Calculations on NaBaAgSnTeS$_3$ [P1] with GGA-PBEsol yield a bulk modulus of 29 GPa. Calculations on Nb$_2$Ti$_3$Mn [R$\bar{3}$m] with GGA-PBEsol yield a bulk modulus of 162 GPa. With vdW-DF3-opt1, we obtain for TiV$_3$ [P4/mmm] a bulk modulus of 170 GPa. Calculations on InGaB$_2$Sb$_4$ [Amm2] with PET-MAD-S 1.6 (machine-learned potential) yield a bulk modulus of 65 GPa. With GGA-PBEsol, we obtain for RbAlCl$_6$ [P1] a bulk modulus of 5 GPa. Calculations on BaSiN$_2$ [I$\bar{4}$2d] with GGA-PBEsol yield a bulk modulus of 140 GPa. With GGA-PBEsol, we obtain for NaAg3TiS4 [P-43m] a bulk modulus of 41 GPa. With SevenNet-l3i5 (machine-learned potential), we obtain for Ti$_2$TaNbN$_4$ [P3m1] a bulk modulus of 206 GPa.